Simulation summary

[dielectric-dependent range-separated hybrid r2SCAN] N substitutional at the O site of freestanding single-layer SnO (remark: the defect holds the carrier little better than the perfect sheet does; an unsure charge correction; such values missed their lab check): E(2-/-) - E_VBM = 5.43 eV, E_CBM - E(2-/-) = 0.19 eV, ε(-1/-2) − E_vac = -1.63 eV
[dielectric-dependent range-separated hybrid r2SCAN] W_i (intralayer) in free-standing monolayer 2H-WS₂ (remark: the same atoms are lower as another defect; such values missed their lab check): E(0/+) - E_VBM = 0.50 eV, E_CBM - E(0/+) = 2.43 eV, ε(+1/0) − E_vac = -5.94 eV, E(-/0) - E_VBM = 2.75 eV, E_CBM - E(-/0) = 0.18 eV, ε(0/-1) − E_vac = -3.69 eV
[HSE06 + a hydrogenic model with r2SCAN's band mass] indium nitride (InN), Hf dopant on an In site (HfIn) (remark: an unsure finite-size correction; spin-orbit coupling matters here, and is left out; less sure for a partly filled d or f shell; this method missed its lab check): E(0/+) - E_VBM = 0.68 eV, E_CBM - E(0/+) = 0.00 eV
[DD-r2SCAN] diamond (carbon), Li substitutional (LiC), minimum-energy configuration at every charge state (remark: the spin is unsure): E(0/+) - E_VBM = 1.10 eV, pressure coefficient of the (+1/0) transition level relative to the valence band maximum = 0 meV/GPa, linear pressure coefficient of E_CBM − ε(+1/0) = 6 meV/GPa
[DD-RSH-CAM] 2H-tungsten diselenide, Ni dopant on a W site (NiW) (remark: less sure for a partly filled d or f shell; this method missed its lab check): E(-/0) - E_VBM = 0.52 eV, E_CBM - E(-/0) = 0.99 eV, E(2-/-) - E_VBM = 1.16 eV, E_CBM - E(2-/-) = 0.35 eV
[r2SCAN+rVV10 + spin-orbit coupling] Cl_Zr in free-standing monolayer β-ZrNCl (remark: the same atoms are lower as another defect; such values missed their lab check): E(2-/-) - E_VBM = 2.35 eV, E_CBM - E(2-/-) = -0.16 eV, ε(-1/-2) − E_vac = -4.59 eV
[rev-vdW-DF2] Sb on Ga's site in free-standing monolayer GaTe (remark: such values missed their lab check): E(+/2+) - E_VBM = -0.36 eV, E_CBM - E(+/2+) = 1.81 eV, ε(+2/+1) − E_vac = -5.86 eV, E(0/+) - E_VBM = 0.24 eV, E_CBM - E(0/+) = 1.21 eV, ε(+1/0) − E_vac = -5.26 eV
[r2SCAN with HSE06 band edges] YAG (YAG) (Ia3̄d, cubic), La dopant on an Y site (LaY) (remark: not converged with the cell's size; less sure for a partly filled d or f shell; a charge may not be stable; the carriers may be the host's own; the host's gap may be too narrow): E(-/0) - E_VBM = 6.17 eV, E_CBM - E(-/0) = 0.08 eV
[DD-RSH-CAM] aluminum arsenide (AlAs), Nb dopant on an Al site (NbAl) (remark: less sure for a partly filled d or f shell): E(0/+) - E_VBM = 0.69 eV, E_CBM - E(0/+) = 1.54 eV
[DFT (r2SCAN)] N on O's site in amorphous In-Ga-Zn oxide (In:Ga:Zn = 2:2:1), at an O site originally bonded to Ga at 1.85 Å, Ga at 1.86 Å, In at 2.25 Å (remark: a learned potential made the glass; not checked against measurements, and a related check on crystals missed; one site in one model): E(-/+) - E_VBM = 0.62 eV
[DD-RSH-CAM] 4H-silicon carbide, Fe interstitial (Feᵢ) (remark: a lower state may be missing; less sure for a partly filled d or f shell; this method missed its lab check): E(+/2+) - E_VBM = 1.16 eV, E_CBM - E(+/2+) = 2.17 eV, E(-/+) - E_VBM = 3.11 eV, E_CBM - E(-/+) = 0.23 eV
[r2SCAN with HSE06 band edges] α-beryllium oxide, Mo interstitial (Moᵢ) (remark: a lower state may be missing; less sure for a partly filled d or f shell; an unsure finite-size correction; the host's gap may be too narrow): E(2+/3+) - E_VBM = 3.89 eV, E_CBM - E(2+/3+) = 5.68 eV, E(+/2+) - E_VBM = 4.72 eV, E_CBM - E(+/2+) = 4.85 eV, E(4-/2-) - E_VBM = 8.31 eV, E_CBM - E(4-/2-) = 1.25 eV
[r2SCAN+rVV10 with HSE06 band edges + a hydrogenic model with r2SCAN's band mass] wurtzite cadmium selenide, B dopant on a Cd site (BCd) (remark: spin-orbit coupling matters here, and is left out; this method missed its lab check): E(0/+) - E_VBM = 1.57 eV, E_CBM - E(0/+) = 0.02 eV
[DD-RSH-CAM] α-alumina (R3̄c, rhombohedral), P dopant on an O site (PO) (remark: the host's gap may be too wide; this method missed its lab check): E(4+/5+) - E_VBM = 3.43 eV, E_CBM - E(4+/5+) = 6.55 eV, E(3+/4+) - E_VBM = 4.17 eV, E_CBM - E(3+/4+) = 5.81 eV, E(+/3+) - E_VBM = 4.91 eV, E_CBM - E(+/3+) = 5.07 eV
[HISS] zinc blende Si₀.₅Ge₀.₅, Y dopant on a Si site (YSi), alloy with ordered site occupancy, spin-only moment 1 μ_B at charge state 0, 0 μ_B at charge state -1 (remark: this method missed its lab check): E(-/0) - E_VBM = 0.59 eV, E_CBM - E(-/0) = 0.76 eV
[hybrid DFT (HSE06)] IGZO (InGaZnO₄) (P2/m, monoclinic), vacancy–Si complex (VO–SiGa), cations ordered, O site, first shell of 1 Ga + 3 In with mean distance 2.15 Å, m_tot = 1 μB at q = +2 and 0 μB at q = +1, metastable (not lowest-energy) state at q = +1 (remark: one charge is never the lowest (negative U); the pair isn't bound at some charges): E(+/2+) - E_VBM = 2.67 eV, E_CBM - E(+/2+) = 0.35 eV
[G₀W₀@r2SCAN + r2SCAN relaxation energies] disilicon dinitride oxide (Si₂ON₂) (Cmc2₁, orthorhombic), In dopant on a Si site (InSi) (remark: an unsure finite-size correction; the host's gap may be too narrow; not converged with the cell's size; not checked against measurements): E(3-/-) - E_VBM = 6.44 eV
[hybrid DFT (HSE06)] CaF2 (Fm-3m), interstitial N (remark: a lower state may be missing; the host's gap may be too narrow; this method missed its lab check): E(0/+) - E_VBM = 3.83 eV, E_CBM - E(0/+) = 5.61 eV, E(-/0) - E_VBM = 4.95 eV, E_CBM - E(-/0) = 4.49 eV, E(2-/-) - E_VBM = 6.25 eV, E_CBM - E(2-/-) = 3.20 eV
[hybrid DFT (HSE06)] Ag adatom on free-standing monolayer 2H-MoSe₂ (remark: the defect holds the carrier little better than the perfect sheet does; such values missed their lab check): E(-/0) - E_VBM = 2.11 eV, E_CBM - E(-/0) = -0.14 eV, ε(0/-1) − E_vac = -3.61 eV
[HSE06 on r2SCAN geometries] additional Ru atom in BPSG containing three B and two P atoms for every 14 Si atoms, averaged over cells with only the lowest-energy site of each counted (remark: not checked against measurements; the glass is a bond-switching model): E(+/2+) - E_VBM = 2.40 eV, E(0/+) - E_VBM = 4.21 eV, E(-/0) - E_VBM = 4.99 eV
[hybrid DFT (HSE06)] β-silicon nitride (P6₃/m, hexagonal), Sb dopant on a N site (SbN), N site with Si coordination number 3 and average bond distance 1.74 Å, supercell moment 1 μB for charge +3, 0 μB for charge +2, metastable atomic arrangement for charge +2 (remark: it has rearranged away from the named sites): E(2+/3+) - E_VBM = 0.52 eV, E_CBM - E(2+/3+) = 5.25 eV
[r2SCAN+rVV10 on r2SCAN geometries] an extra Co atom in organosilicate glass (SiCOH) with two methyl groups to three Si, mean over cells' lowest sites (remark: not checked against measurements; the glass is a bond-switching model): E(+/2+) - E_VBM = 1.40 eV, E(0/+) - E_VBM = 3.83 eV, E(-/0) - E_VBM = 4.83 eV
[G₀W₀@r2SCAN + r2SCAN relaxation energies] polar orthorhombic zirconia, Nb dopant on a Zr site (NbZr) (remark: less sure for a partly filled d or f shell; the host's gap may be too narrow; not converged with the cell's size; not checked against measurements): E(0/+) - E_VBM = 3.97 eV
[rev-vdW-DF2] V_Mo in free-standing monolayer 2H-MoTe₂ (remark: such values missed their lab check): E(2-/-) - E_VBM = 1.50 eV, E_CBM - E(2-/-) = -0.39 eV, ε(-1/-2) − E_vac = -3.58 eV